First-principles data

With HSE06 on r²SCAN geometries, we obtain for an In atom (bonded to 5 O; 3.85 Å from the defect) at interstitial H (charge -1; as H on metal; nearest metals Ga at 1.7 Å, Zn at 1.7 Å, Zn at 3.4 Å, In at 3.6 Å and Zn at 3.6 Å) in amorphous InGaZnO4 with a low mass density of 4.75 g cm⁻³ (remark: such values missed their lab check, which had only other elements; a learned potential made the glass; usually not the lowest form at this charge) a ¹¹⁵In quadrupolar coupling constant C_Q of 182 MHz.